{"formula": "Ba2Sr2N2FBr", "sg": "P2/m, monoclinic", "xc": "HSE06", "mean distance from Ba to its 3 nearest neighbours [Å]": 2.724, "mean distance from Sr to its 3 nearest neighbours [Å]": 2.651}
{"formula": "ScAgCuIn (110)", "sg": "F-43m, cubic", "case": "slab thickness = 6.9 Å", "xc": "GGA-PBEsol", "density of states within about 0.2 eV of the Fermi level [states/eV per atom]": 0.688}